Simulation summary

orthorhombic Ba₄SbAsO in Cmcm / r²SCAN+rVV10 shifted to the HSE06 gap / long-wavelength index of refraction 2.79 / clamped-ion dielectric permittivity ε(∞) 7.79 / index of refraction at 589 nm 3.30 / long-wavelength Δn 0.062 / double refraction for 589 nm light 0.301 / direct absorption onset at α = 1 μm⁻¹ 1.23 eV
Ta4NbIn in C2/m / r²SCAN / absolute value of eQV_zz/h at the indium nucleus 65.6 MHz / highest-frequency In NQR line 10.9 MHz
tetragonal RuNiLaRaO₆ in I4̄ / r²SCAN+U / V_zz(Ni) 1.18 ×10²¹ V/m² / η_Q(Ni) 0.43 / absolute value of eQV_zz/h at the nickel nucleus 4.64 MHz / highest-frequency Ni NQR line 2.39 MHz / V_zz(Ru) 1.06 ×10²¹ V/m² / η_Q(Ru) 0.17
monoclinic Cu₃Mo₄Y₂C₃ in C2/c / r²SCAN / E_form -0.2 eV atom⁻¹
LaFe4Zn8 in I4/mmm / r²SCAN / maximum local spin magnetic moment μ_spin within a sphere 2.69 μ_B / relative energy of the lowest-lying non-altermagnetic spin structure (lowest altermagnet taken as zero) -2.8 meV per magnetic atom
tetragonal Mn₂Ca₃SrO₈ in P4mm / r²SCAN+U shifted to the HSE06 gap / n(E ⊥ c) at 589 nm 2.33 / refractive index for 589 nm light polarised parallel to the c-axis 2.32
monoclinic Cd₅B₃O₉F in Cm / HSE06 / computed E_gap 3.4 eV
orthorhombic CuBiBa₂S₅ in Cmc2₁ / HSE06 / computed minimum direct band gap 0.49 eV
hexagonal CuZrMg in P6̄2m / r²SCAN / spectral width of the hyperbolic regime 0.00 eV / mean imaginary dielectric constant ε₂ due to interband transitions at wavelengths of 800 to 2500 nm 47
tetragonal ordered AuIn₀.₅Al₁.₅ in P4̄m2 / r²SCAN / interband ε_2 at 0.5 eV 41 / interband ε_2 at 0.75 eV 15 / interband ε_2 at 1 eV 7.2 / interband ε_2 at 1.25 eV 4.2 / interband ε_2 at 1.5 eV 3.7 / interband ε_2 at 2 eV 4.8
tetragonal MnB₂H₈ in I4₁/acd / r²SCAN / number of 3d electrons per manganese atom in filled states 5.3 / DOS-weighted average of E − E_VBM over occupied Mn 3d states -1.57 eV / number of 2p electrons per boron atom in filled states 2.8 / DOS-weighted average of E − E_VBM over occupied B 2p states -2.58 eV / number of 1s electrons per hydrogen atom in filled states 1.0 / DOS-weighted average of E − E_VBM over occupied H 1s states -3.82 eV
Zr2Se3 in C2/m / r²SCAN / C44 47.3 GPa / C55 53.0 GPa / C66 45.4 GPa / C15 -22.3 GPa / C25 19.8 GPa / C35 -4.9 GPa
orthorhombic Cr₂BiGeO₈ in Cmmm / r²SCAN+U / saturation magnetization 0.46 T / Fermi-level spin polarization 100 %
tetragonal Sn₃Pd₄LaBa₂ in P4̄m2 / r²SCAN / density of states at the Fermi level with spin-orbit coupling 0.54 per eV per atom
orthorhombic Hf₂BC in Cmcm / r²SCAN / real part of the relative permittivity at 633 nm 9.1 / imaginary part of the relative permittivity at 633 nm 16
monoclinic LaSeS in P2₁/c / r²SCAN / C44 51.7 GPa / C55 34.2 GPa / C66 35.3 GPa / C15 0.3 GPa / C25 2.6 GPa / C35 3.7 GPa